MoBr4* dissociation to MoBr3* + Br* over Si-precovered, Si-terminated tetragonal MoSi2(112) (16.9 adatoms/nm²), cell cross-section 1.24 nm^2 by harmonic transition-state theory on optB88-vdW//rev-vdW-DF2 (remark: the same calculation in rev-vdW-DF2 missed its lab check on clean surfaces' barriers; the surface itself rearranges; the layer rearranges into a lower form than its reference; an adsorbed state may be short-lived; the layer has a lower arrangement that the search missed; the saddle has no imaginary mode on a rigid slab; counts from the reactant's rearranged layer; may be too fast, as any rise to the separated fragments isn't counted) -> log10 of the forward rate constant in s⁻¹ at 200 °C 10.9, log10 of the forward rate constant in s⁻¹ at 300 °C 11.2, log10 of the forward rate constant in s⁻¹ at 400 °C 11.4
hydroxylated monoclinic ZrO2(-111), with 4.5 bridging OH per nm², O atom (bonded to C) of intact adsorbed CO, coverage 0.75 per nm² by PBEsol ΔSCF on r2SCAN+rVV10 geometries (remark: its lab check passed, but had no case like this; less sure, as electrons probably drifted into a level that the hole pulls down) -> EB(O 1s) (adsorbate-free surface E_vac = 0, calibrated to one experimental line) 540.10 eV, ΔEB(O 1s) relative to the substrate line 5.27 eV